compound, space group, case, functional, result
ZrNi2Si2, I4/mmm, "As substituting for Ni, 1 in 10", PET-OMat-S (machine-learned potential), substitution energy 2.7 eV
dimagnesium silicate, Cmc21, "Lu atom occupying a Mg lattice site (4-fold site), sublattice concentration 1/12", r²SCAN, cell length a 2.821 angstrom; b lattice parameter 9.527 angstrom; c-axis lattice parameter 9.433 angstrom; average distance from the dopant site to its 4 nearest neighbors 2.196 angstrom; change in average atomic volume 4.446 %